With r²SCAN, we obtain for Ca$_2$PdAg$_6$ [C2/m, No. 12] an intensity reflection coefficient at 450 nm of 56 %, an intensity reflection coefficient at 550 nm of 73 %, an intensity reflection coefficient at 633 nm of 79 % and an intensity reflection coefficient at 650 nm of 79 %.

With r²SCAN, we obtain for La$_3$IrGa$_3$Sn$_2$ [P$\bar{6}$2m, No. 189] an intensity reflection coefficient at 450 nm of 52 %, an intensity reflection coefficient at 550 nm of 50 %, an intensity reflection coefficient at 633 nm of 51 % and an intensity reflection coefficient at 650 nm of 51 %.

With r²SCAN, we obtain for Sc$_2$NiPdGa$_4$ [Amm2, No. 38] an intensity reflection coefficient at 450 nm of 48 %, an intensity reflection coefficient at 550 nm of 51 %, an intensity reflection coefficient at 633 nm of 54 % and an intensity reflection coefficient at 650 nm of 54 %.

With r2SCAN+rVV10, we obtain for SrCa2AgN [P4/mmm] an intensity reflection coefficient at 450 nm of 34 %, an intensity reflection coefficient at 550 nm of 21 %, an intensity reflection coefficient at 633 nm of 18 % and an intensity reflection coefficient at 650 nm of 17 %.

With r2SCAN+rVV10, we obtain for Ca$_2$IrAl [R3m, No. 160] an intensity reflection coefficient at 450 nm of 50 %, an intensity reflection coefficient at 550 nm of 43 %, an intensity reflection coefficient at 633 nm of 38 % and an intensity reflection coefficient at 650 nm of 40 %.

Calculations on Hf2RuAu6 [C2/m] with r²SCAN yield an intensity reflection coefficient at 450 nm of 54 %, an intensity reflection coefficient at 550 nm of 52 %, an intensity reflection coefficient at 633 nm of 52 % and an intensity reflection coefficient at 650 nm of 53 %.

With r²SCAN, we obtain for Ca$_2$Rh$_2$GaSn$_3$ [Cm, No. 8] an intensity reflection coefficient at 450 nm of 42 %, an intensity reflection coefficient at 550 nm of 45 %, an intensity reflection coefficient at 633 nm of 46 % and an intensity reflection coefficient at 650 nm of 46 %.

With r²SCAN, we obtain for VW$_2$Cr [Fm$\bar{3}$m, No. 225] an intensity reflection coefficient at 450 nm of 59 %, an intensity reflection coefficient at 550 nm of 57 %, an intensity reflection coefficient at 633 nm of 56 % and an intensity reflection coefficient at 650 nm of 56 %.